Within GGA-PBEsol, a free-standing 2D crystal of TiSSe (remark: doubtful) is found to have an E_vac − EF of 5.49 eV.